## monoclinic RuPtInSb in No. 8, +2.4% biaxial strain in the (001) plane
GGA-PBE results
mean atomic volume: 20 A^3/atom

## rhombohedral ordered GaAl0.5In0.5O3 in No. 146
LDA (VWN) results
theoretical minimum direct band gap: 2.704 eV

## cubic FePt in No. 221
GGA-PBEsol results
remark: not the ground state; doubtful
mean density of states in a window of roughly ±0.2 eV centred on EF: 1.381 states/eV per atom

## MnCoNi in P3m1
GGA-PBE results
remark: doubtful: it includes the strain energy of another functional's geometry
ΔEf: 0.1 eV atom⁻¹